DFT results

YTe<sub>2</sub> (No. 129); HSE06 (remark: doubtful: it includes the strain energy of another functional's geometry); enthalpy of formation -1.36 eV atom⁻¹
La<sub>2</sub>IrGe<sub>3</sub> (No. 69), Ir-site Mn, sublattice concentration 1/4; r2SCAN; lattice parameter a 8.586 Å; lattice parameter b 8.756 Å; lattice parameter c 14.79 Å; average distance from the dopant site to its 3 nearest neighbors 2.439 Å; relative change in volume per atom 0.614 %